Simulation summary

HISS predicts that H_i near the a-SiO2/a-InGaZnO4 interface (4.1 Å into the amorphous SiO2 from interface 2, bonded to 1 O at charge +1, bonded to 1 Si at charge -1, Fermi level at the VBM of amorphous InGaZnO4, against H2 molecules) (remark: one site in one model; not checked against measurements) has an E_f (q = +1) of -2.96 eV and an E_f (q = 0) of 2.29 eV. HISS gives F interstitial in amorphous In-Ga-Zn-O (In:Ga:Zn = 2:1:1) (at a site where it rests at charge -1 as a fluoride ion, with F bonded to In at 2.17 Å, Zn at 2.46 Å, In at 2.48 Å, In at 2.56 Å, Fermi level at the conduction band minimum, against ½F2) (remark: a learned potential made the glass; not checked against measurements; one site in one model) an E_f (q = -1) of -3.72 eV. HSE06 hybrid DFT gives the fluorine-on-oxygen substitutional defect in amorphous indium-gallium-zinc oxide (In:Ga:Zn molar ratio of 5:1:3) (at an O site originally bonded to Zn at 1.91 Å, Zn at 1.98 Å, In at 2.29 Å, In at 2.50 Å, Fermi level at the conduction band minimum, against ½F2 and ½O2) (remark: a learned potential made the glass; not checked against measurements; one site in one model; includes a lasting rearrangement of the glass) an E_f (q = +1) of -1.93 eV. optB88-vdW//rev-vdW-DF2 gives COH adsorbed on the Mo(111) surface (remark: the same calculation in rev-vdW-DF2 missed its lab check) a formation energy E_f with respect to gaseous CH4, H2O and H2 of 1.14 eV. optB88-vdW//rev-vdW-DF2 gives N(CH3)2 adsorbed on the Cu(111) surface (remark: the same calculation in rev-vdW-DF2 missed its lab check) a formation energy E_f with respect to gaseous CH4, NH3 and H2 of 1.87 eV. RPBE//rev-vdW-DF2 gives CH2CH adsorbed on Ru(10-11) (remark: the same calculation in rev-vdW-DF2 missed its lab check) an energy of formation from CH4(g) and H2(g) of 1.94 eV. HSE06 hybrid DFT predicts that an O vacancy near the interface of the (001) face of monoclinic HfO2 on amorphous SiO2 (1.9 Å into the amorphous SiO2 from interface 2, at a site bonded to 2 Si, Fermi level at the VBM of monoclinic HfO2, against O2 molecules) (remark: one site in one model; a nearby site is lower; a lower state of another sort isn't counted; not checked against measurements) has an E_f (q = +2) of 0.11 eV. optB88-vdW//rev-vdW-DF2 gives SiH3SiH adsorbed on Si-terminated TiSi(210) (axes b < c < a) (remark: the same calculation in rev-vdW-DF2 missed its lab check) an energy of formation from SiH4(g) and H2(g) of -1.05 eV. HISS gives the fluorine-on-oxygen substitutional defect in amorphous indium-gallium-zinc oxide (In:Ga:Zn molar ratio of 1:3:2) (at an O site originally bonded to Ga at 1.82 Å, Zn at 1.99 Å, Zn at 2.00 Å, Zn at 2.02 Å, Fermi level at the conduction band minimum, against ½F2 and ½O2) (remark: a learned potential made the glass; not checked against measurements; one site in one model) an E_f (q = +1) of -0.19 eV and an E_f (q = -1) of 0.16 eV. optB88-vdW//rev-vdW-DF2 predicts that SiCl2OCH3 adsorbed on Si-terminated TaSi2(10-12) (remark: the same calculation in rev-vdW-DF2 missed its lab check) has a ΔEf (references: CH4(g), H2O(g), SiH4(g), HCl(g), H2(g)) of -2.81 eV. HISS gives F interstitial in amorphous In-Ga-Zn-O (In:Ga:Zn = 1:2:1) (at a site where it rests at charge -1 as a fluoride ion, with F bonded to Ga at 1.89 Å, Ga at 2.21 Å, Fermi level at the conduction band minimum, against ½F2) (remark: a learned potential made the glass; not checked against measurements; one site in one model) an E_f (q = -1) of -4.02 eV. rev-vdW-DF2 predicts that CH2CH on Rh(111) with 6.0 preadsorbed CH3C per nm² (1.01 nm² cell) (remark: this method missed its lab check on clean surfaces) has an energy of formation from CH4(g) and H2(g) of 1.85 eV and an adsorption energy relative to that on the clean surface (positive = destabilized) of 0.31 eV.